Relaxed structures from a DFT study of an O vacancy near the interface of SiO2 on Ge(001)

They can include metastable forms and reference structures, such as a clean host or a free molecule. Learned potentials proposed many of the starting structures, and made any amorphous part.

A periodic cell (Ge192H8O141Si60), relaxed in HSE06:
401
Lattice="11.3532 11.3532 0 -11.3532 11.3532 0 -0.0758 -0.4005 28.642" pbc="T T T"
O -3.355 19.339 0.057
O -0.007 17.031 0.222
O -0.036 5.698 0.383
O -5.731 11.228 0.362
O 5.623 11.205 0.37
Ge -1.181 15.723 0.528
Ge -1.513 10.108 0.638
Ge 9.85 10.113 0.627
Ge -4.427 6.863 0.801
Ge -1.082 4.371 0.892
Ge 6.886 6.879 0.852
Ge -6.849 10.045 1.036
Ge 4.489 10.042 1.045
Ge 6.684 12.449 1.036
Ge 3.639 15.02 1.025
Ge 3.65 3.677 1.057
Ge 1.133 6.783 1.137
Ge -4.686 12.446 1.099
Ge -9.361 13.195 1.102
Ge 1.961 13.197 1.081
Ge 1.113 18.108 1.06
Ge -0.055 14.131 2.126
Ge -2.894 16.78 2.08
Ge -0.19 19.896 2.122
Ge -2.929 5.46 2.158
Ge -0.187 8.569 2.157
Ge 0.044 2.722 2.303
Ge -5.722 8.322 2.311
Ge -2.926 11.238 2.28
Ge 8.433 11.25 2.26
Ge 2.708 5.458 2.426
Ge 5.603 8.335 2.352
Ge -8.516 11.278 2.362
Ge 2.823 11.29 2.354
Ge -5.912 14.07 2.402
Ge 5.449 14.067 2.355
Ge 2.689 16.808 2.377
Ge -1.566 18.356 3.539
Ge -1.555 7.02 3.578
Ge 1.313 9.839 3.644
Ge -1.474 12.701 3.602
Ge -4.323 15.478 3.629
Ge 7.007 15.459 3.647
Ge 1.31 21.17 3.621
Ge 4.154 6.939 3.736
Ge -4.278 9.748 3.719
Ge 7.073 9.77 3.714
Ge 9.873 12.668 3.65
Ge 4.154 18.282 3.688
Ge 1.24 15.463 3.778
Ge 1.309 4.112 3.877
Ge -7.164 12.608 3.891
Ge 4.193 12.62 3.862
Ge -0.152 5.617 5.108
Ge -2.894 8.347 5.142
Ge 2.711 8.395 5.093
Ge 11.278 11.23 5.086
Ge -0.081 11.266 5.073
Ge -2.913 14.068 5.07
Ge 8.434 14.062 5.088
Ge -5.726 16.885 5.105
Ge 5.605 16.884 5.096
Ge -0.162 16.968 5.075
Ge -2.894 19.698 5.116
Ge 2.721 19.737 5.068
Ge -5.702 11.166 5.175
Ge 5.645 11.18 5.168
Ge -8.603 14.04 5.246
Ge 2.709 14.054 5.176
Ge -1.537 4.162 6.52
Ge -4.345 6.945 6.535
Ge 1.307 6.986 6.542
Ge 7.02 6.954 6.534
Ge -7.197 9.767 6.526
Ge -1.477 9.812 6.512
Ge 4.158 9.78 6.531
Ge -4.293 12.634 6.538
Ge 7.048 12.633 6.548
Ge -1.535 15.518 6.506
Ge 4.174 15.479 6.534
Ge 1.307 18.328 6.514
Ge -1.478 21.142 6.514
Ge 1.309 1.262 6.58
Ge 1.311 12.633 6.565
Ge -7.14 15.481 6.565
Ge -0.105 2.731 7.935
Ge 2.758 5.553 7.945
Ge -5.774 8.356 7.939
Ge 5.584 8.362 7.937
Ge 8.457 11.203 7.949
Ge -0.104 14.094 7.928
Ge 2.747 16.905 7.936
Ge -2.941 5.542 7.978
Ge -0.085 8.407 7.981
Ge -8.605 11.193 7.964
Ge -2.896 11.211 7.955
Ge 2.744 11.207 7.958
Ge -5.73 14.046 7.971
Ge 5.598 14.053 7.955
Ge -2.932 16.897 7.973
Ge -0.078 19.742 7.974
Ge -4.356 9.788 9.344
Ge 6.999 9.789 9.346
Ge -1.492 12.661 9.347
Ge 9.857 12.651 9.349
Ge 1.343 4.118 9.364
Ge -1.515 6.968 9.392
Ge 4.181 6.957 9.371
Ge 1.334 9.816 9.407
Ge -7.173 12.614 9.369
Ge 4.173 12.622 9.37
Ge -4.327 15.472 9.4
Ge 1.339 15.475 9.365
Ge 7.008 15.47 9.393
Ge -1.507 18.314 9.393
Ge 4.172 18.305 9.368
Ge 1.334 21.156 9.405
Ge -0.091 -0.09 10.795
Ge 2.759 2.678 10.79
Ge -0.067 5.538 10.791
Ge 5.591 5.535 10.802
Ge -2.955 8.396 10.798
Ge 2.778 8.386 10.782
Ge 8.404 8.394 10.794
Ge -5.761 11.189 10.793
Ge 5.59 11.194 10.788
Ge -0.092 11.274 10.796
Ge -2.903 14.036 10.795
Ge 2.754 14.038 10.794
Ge 8.441 14.033 10.785
Ge -0.067 16.889 10.799
Ge 5.581 16.887 10.803
Ge 2.776 19.734 10.787
Ge -1.472 4.075 12.197
Ge 4.194 4.082 12.201
Ge -4.375 6.976 12.23
Ge 1.371 6.973 12.181
Ge 6.986 6.978 12.23
Ge -7.182 9.788 12.241
Ge 4.171 9.793 12.237
Ge -1.554 9.876 12.176
Ge 9.801 9.868 12.181
Ge -4.322 12.598 12.19
Ge 7.028 12.599 12.187
Ge -1.467 15.429 12.209
Ge 4.187 15.439 12.21
Ge 1.367 18.325 12.187
Ge 1.341 1.283 12.254
Ge 1.336 12.645 12.259
Ge -2.921 5.501 13.549
Ge -0.074 8.479 13.487
Ge -0.077 19.823 13.5
Ge 2.787 5.52 13.586
Ge -5.726 13.987 13.607
Ge 5.628 13.99 13.608
Ge -2.919 16.857 13.555
Ge 2.777 16.876 13.596
Ge -0.078 2.682 13.703
Ge -5.802 8.376 13.704
Ge 5.557 8.381 13.697
Ge -8.619 11.181 13.683
Ge -2.965 11.225 13.706
Ge 2.732 11.187 13.676
Ge 8.388 11.225 13.699
Ge -0.079 14.038 13.72
Ge -1.438 6.971 14.801
Ge -1.443 18.321 14.824
Ge -4.286 4.062 14.99
Ge 4.164 12.617 15.046
Ge -4.288 15.415 14.985
Ge -1.515 1.262 15.145
Ge 1.323 4.202 15.064
Ge 4.127 6.944 15.093
Ge 1.322 9.744 15.095
Ge -4.393 9.779 15.145
Ge 6.958 9.787 15.143
Ge -7.184 12.612 15.054
Ge 1.311 15.569 15.081
Ge 4.115 18.296 15.104
Ge 1.322 21.091 15.102
Ge -1.519 12.616 15.16
Ge 0.369 6.168 16.203
Ge 3.033 2.998 16.319
Ge 5.479 5.302 16.334
Ge 2.226 7.849 16.339
Ge -2.662 8.449 16.256
Ge 3.03 14.358 16.311
Ge 5.475 16.655 16.335
Ge 0.347 17.52 16.252
Ge -2.675 19.806 16.265
Ge -2.563 3.06 16.407
Ge -2.573 14.42 16.412
Ge 2.216 19.199 16.361
H -1.475 4.13 16.542
Ge -0.353 10.896 16.506
Ge 10.996 10.895 16.498
Ge 5.531 11.251 16.543
H -1.482 15.488 16.544
Ge -5.813 11.245 16.55
O -1.449 9.566 16.841
O -1.456 20.921 16.842
O 4.226 4.181 16.865
O 4.231 15.526 16.878
O -4.708 12.346 17.379
O 6.613 12.373 17.372
O -3.087 7.614 17.739
O -3.104 18.972 17.748
O -4.928 5.694 17.79
O -0.469 6.028 17.769
H 2.521 8.186 17.799
O 4.614 10.437 17.843
O -4.93 17.03 17.798
O -0.493 17.375 17.823
H 2.529 19.553 17.814
O 2.466 2.349 17.873
O -6.736 10.447 17.858
O 2.443 13.699 17.855
O -2.968 2.716 18.101
O 5.703 8.089 18.149
O -2.998 14.106 18.107
O -0.049 -0.019 18.193
O -5.628 8.115 18.152
O -0.045 11.327 18.204
Si -4.415 7.077 18.458
Si 6.926 7.065 18.464
Si -4.297 13.299 18.621
Si 7.061 13.303 18.617
O 1.243 4.466 18.806
O 1.291 15.867 18.778
Si 5.189 9.392 18.944
Si -6.155 9.405 18.959
O -5.486 14.296 19.023
O 5.921 14.352 19.024
Si 2.268 3.286 19.17
Si 0.156 5.587 19.186
Si 2.254 14.637 19.15
Si 0.189 16.951 19.223
O -2.362 10.577 19.371
O 8.989 10.582 19.361
Si -0.761 10.745 19.539
Si 10.59 10.751 19.528
O 3.609 4.026 19.646
O 6.443 10.003 19.728
O 3.609 15.312 19.667
O -4.913 10.028 19.753
O 0.847 6.879 19.879
O -0.236 9.268 19.916
O 0.879 18.258 19.887
O -0.231 20.63 19.907
O -7.254 8.908 20.013
O 4.083 8.91 19.997
O -4.004 12.471 19.968
O 7.319 12.454 19.958
O -0.968 4.956 20.137
O -4.057 7.012 20.055
O -4.074 18.35 20.062
Si -3.678 10.919 20.225
Si 7.665 10.905 20.212
Si -6.268 15.081 20.171
Si 5.107 15.114 20.163
O -0.856 16.29 20.246
O 1.766 2.392 20.42
O 1.676 13.775 20.386
O -5.658 16.502 20.54
O 5.628 16.584 20.493
O -0.457 0.413 20.746
Si 0.539 8.183 20.783
O -0.458 11.765 20.757
Si 0.556 19.563 20.786
O -1.765 2.651 21.211
Si -4.44 5.892 21.17
Si -4.402 17.229 21.193
Si -1.759 4.261 21.346
O -3.268 4.801 21.314
O 1.897 8.872 21.329
O -1.743 14.011 21.287
O 1.906 20.267 21.337
Si -7.907 8.444 21.405
Si 3.438 8.407 21.379
Si -1.694 15.619 21.442
O -3.182 16.201 21.365
O 3.427 6.783 21.506
O -6.313 14.28 21.577
O 5.135 14.351 21.589
O 3.419 18.176 21.561
O 7.882 10.645 21.782
O -3.459 10.664 21.796
Si -0.875 1.47 21.882
O 1.742 4.547 21.871
Si -0.847 12.809 21.914
Si 1.677 14.272 21.929
O 1.738 15.919 21.872
Si 1.681 2.903 21.957
O -0.25 7.663 22.105
O -0.237 19.04 22.105
Si 2.726 5.7 22.498
Si 2.712 17.07 22.522
O 0.393 2.183 22.575
O 4.216 9.099 22.615
O -7.126 9.167 22.626
O 0.427 13.523 22.598
O -1.022 4.613 22.747
O -4.832 6.414 22.661
O 6.546 6.401 22.681
O 2.93 13.806 22.813
O -8.461 13.808 22.916
Si 4.296 14.653 22.94
O -0.999 15.938 22.881
Si -7.073 14.631 22.965
O -1.609 12 23.091
O 9.698 12.037 23.059
O 3.928 4.85 23.184
Si -3.109 11.426 23.173
Si 8.213 11.427 23.154
O 3.915 16.212 23.198
O -4.075 12.701 23.409
O 7.203 12.662 23.386
O 1.812 6.584 23.498
O 1.785 17.933 23.529
Si 0.408 7.404 23.568
O 4.878 11.524 23.565
Si 0.407 18.798 23.576
O -6.394 11.557 23.653
Si 4.376 10.034 23.925
Si -6.952 10.074 23.957
Si -1.409 5.166 24.207
O -2.989 5.387 24.161
Si -4.266 6.342 24.186
O 0.659 8.852 24.223
Si 5.832 12.641 24.229
O -6.151 14.128 24.17
O 5.156 14.1 24.164
O -2.988 16.731 24.244
Si -4.259 17.704 24.21
O 0.689 20.252 24.206
Si -5.432 12.692 24.275
Si -1.397 16.57 24.31
O -3.356 10.385 24.377
O 8.009 10.387 24.365
O -0.619 6.549 24.465
O -0.651 17.988 24.482
O -3.802 7.828 24.571
O 7.565 7.837 24.575
O 2.934 10.202 24.616
O -8.401 10.264 24.627
O -5.832 9.418 24.934
O 5.523 9.423 24.899
Si -4.232 9.265 25.141
Si 7.12 9.279 25.129
Si 1.652 9.512 25.294
Si -9.684 9.558 25.29
O -1.112 4.148 25.43
O -5.199 5.736 25.386
O -5.223 17.133 25.404
O -1.063 15.67 25.633
O 6.123 12.365 25.801
O -5.059 12.464 25.838
O 8.315 13.803 26.073
O 2.218 8.329 26.241
O -10.539 10.611 26.18
O 0.803 10.579 26.175
O 2.237 19.718 26.222
O -2.861 13.918 26.382
Si -2.138 3.693 26.598
H -1.721 7.875 26.647
O -3.814 9.314 26.71
O 7.522 9.337 26.701
H -1.819 19.147 26.7
Si -4.804 4.982 26.787
Si 6.894 13.414 26.763
O 6.027 14.799 26.844
Si -2.086 15.269 26.831
Si -4.834 16.425 26.825
O -3.176 4.917 26.941
Si -4.364 13.497 26.869
O -5.258 14.86 26.881
O -3.203 16.449 27.017
Si -2.693 8.502 27.567
Si 8.607 8.519 27.593
Si 2.431 8.35 27.833
Si -10.535 10.878 27.781
Si 0.806 10.857 27.774
Si 2.448 19.723 27.815
O -1.409 3.236 27.953
O 1.66 12.198 28.047
O -5.408 5.753 28.083
O 5.882 5.825 28.108
O -9.68 12.215 28.069
O -7.405 8.802 28.198
O 3.929 8.789 28.213
O 7.205 12.82 28.212
H 3.921 14.968 28.228
H 3.935 3.628 28.262
O -4.136 12.888 28.324
O 2.037 6.912 28.408
O -9.882 9.526 28.447
O 2.058 18.281 28.378
O 1.45 9.51 28.454
O -0.618 11.027 28.519
O 10.754 11.031 28.534
O -3.326 7.453 28.597
